Simulation summary

When Ba2Rh6SnAs in R-3 is calculated with r2SCAN meta-GGA, the energy of formation is -0.44 eV/atom.